Computed values

We ran PET-OMat-S (machine-learned potential) on intermetallic TiZnGa [P63/mmc, no. 194] and found that its volume is 15.5 Å³ per atom.